Calculated properties

Calculations on O vacancy near the amorphous ZrO2/amorphous Al2O3 interface (0.1 Å into the amorphous Al2O3 from interface 1, at a site bonded to 1 Al + 2 Zr) with HISS (remark: one site in one model; shallow levels aren't counted; the defect moves or rebonds away from this site; a lower structure may be missing) yield a thermodynamically stable charge state with E_F at the valence band maximum of amorphous ZrO2 of 2 e and an equilibrium defect charge in the n-type limit, E_F = E_C of amorphous ZrO2 of -2 e.

Calculations on interstitial H atom in the vicinity of the a-ZrO2/a-SiO2 interface (0.8 Å into the amorphous SiO2 from interface 1, bonded to 1 O at charge +1, bonded to 1 Zr at charge -1) with r2SCAN meta-GGA (remark: one site in one model; shallow levels aren't counted; includes a wider rearrangement of the stack; its depth differs with its charge) yield a thermodynamically stable charge state with E_F at the valence band maximum of amorphous ZrO2 of 1 e and an equilibrium defect charge in the n-type limit, E_F = E_C of amorphous ZrO2 of -1 e.